First-principles data

According to PET-OMat-S (machine-learned potential), Ga2AlAs3 in P3m1 (under biaxial strain of +3.6% in the (0001) plane) (remark: without LO-TO splitting) has a top optical phonon of 347 cm⁻¹.
At the MACE-MPA-0 (machine-learned potential) level, Ni3PdGa8 in Pm-3m (remark: without LO-TO splitting) shows a top optical phonon of 217 cm⁻¹.
According to hybrid DFT (HSE06), Li2PtSn in F-43m (remark: without LO-TO splitting) has a top optical phonon of 389 cm⁻¹.
According to r2SCAN+D3(BJ), Y2CBr2 in R-3m ([11-20], [0001] shear strain component = +1.2%) (remark: without LO-TO splitting) has a top optical phonon of 516 cm⁻¹.
At the MACE-MPA-0 (machine-learned potential) level, Ta2VPt in P4/mmm (remark: without LO-TO splitting) shows a top optical phonon of 198 cm⁻¹.
At the DFT (PBEsol) level, Sn7S2SeTe4 in R3m (remark: without LO-TO splitting) shows a top optical phonon of 204 cm⁻¹.
According to PET-OMat-S (machine-learned potential), Cs2LaBiSe4 in P2/m (remark: without LO-TO splitting) has a top optical phonon of 155 cm⁻¹.
According to DFT (r2SCAN), Sn2PbSi5 in P-42m (-2.25% uniaxial strain along [001]) (remark: without LO-TO splitting) has a top optical phonon of 428 cm⁻¹.
According to DFT (PBEsol), PbSnO3 in R-3 (fixed CdSnO3 cell) (remark: without LO-TO splitting) has a top optical phonon of 650 cm⁻¹.
At the MACE-MPA-0 (machine-learned potential) level, ordered KTe0.5Se1.5 in Cc (remark: without LO-TO splitting) shows a top optical phonon of 209 cm⁻¹.
At the DFT (PBEsol) level, CdGa2O4 in P-42m (under biaxial strain of +2.4% in the (001) plane) (remark: without LO-TO splitting) shows a top optical phonon of 651 cm⁻¹.
According to DFT (r2SCAN), Pd3PtAg2S6 in P-3m1 (remark: without LO-TO splitting) has a top optical phonon of 339 cm⁻¹.
At the DFT (LDA) level, SrSF in C2/m (remark: without LO-TO splitting) shows a top optical phonon of 512 cm⁻¹.
At the DFT (PBEsol) level, CdZn3S3Te in P3m1 (remark: without LO-TO splitting) shows a top optical phonon of 331 cm⁻¹.
At the PET-MAD-S 1.6 (machine-learned potential) level, YZrCu2Al2 in P-6m2 (fixed YZrCu2Ga2 cell) (remark: without LO-TO splitting) shows a top optical phonon of 335 cm⁻¹.
According to WC, MgIn2Se4 in I-42m (under biaxial strain of -0.8% in the (110) plane) (remark: without LO-TO splitting) has a top optical phonon of 289 cm⁻¹.